{"compound": "Ba2TeCl3", "space_group": "No. 2", "method": "r²SCAN+rVV10", "mean atomic volume [Å^3/atom]": 33.6}